DFT results

We ran r2SCAN+rVV10 on Cs2BiBr6 (space group Fm-3m, #225) and found that its mass per unit volume is 4.93 g/cm^3, its decomposition energy (negative if stable) is 27 meV per atom, its cohesive energy E_c is 2.77 eV per atom and its electronic DOS g(E_F) is 0.42 per eV per atom.

We ran PBE on Y2RuIrGa2 (space group Pmn21, #31) and found that its rigidity modulus is 24.3 GPa and its elastic modulus (E) is 68 GPa.

We ran r2SCAN on layered perovskite Li2La2Ti3O10 and found that its V/N is 12 A^3/atom.

When cadmium metaborate (space group Aea2, #41) is calculated with r2SCAN, harmonic, the lowest Γ-point optical phonon frequency (r2SCAN, negative if imaginary) is 54 cm^-1, the largest vibrational wavenumber at the Brillouin-zone centre (r2SCAN, LO shift omitted) is 1578 cm^-1, the lowest r2SCAN phonon frequency at zone-boundary points q = G/2 (negative if imaginary) is -30 cm^-1, the largest imaginary phonon frequency (r2SCAN, given as negative, 0 if none) is -30 cm^-1 and the maximum phonon energy ħω_max (r²SCAN) is 1578 cm^-1.